DFT results

Formula & System & Functional & Remark & Onset of the O K-edge absorption (where the cross-section reaches 0.25 Mb) [eV] & Centroid of the O K-edge absorption (over 528 to 548 eV) [eV] & Peak energy of the O K-edge absorption (1st of 2 peaks) [eV] & Peak energy of the O K-edge absorption (2nd of 2 peaks) [eV] \\
\hline
amorphous In-Ga-Zn oxide (In:Ga:Zn = 3:2:1) & O atom (neighbours Ga at 1.87 Å (which has 5 O), Zn at 2.02 Å (4 O), Zn at 2.03 Å (5 O), In at 2.20 Å (6 O)), defect-free, quenched sample 1, 1 eV broadening, energy scale calibrated to ZnO's measured peak & r2SCAN with half a core hole & such values missed their lab check; a learned potential made the glass & 532.52 & 539.12 & 538.6 & 543.9 \\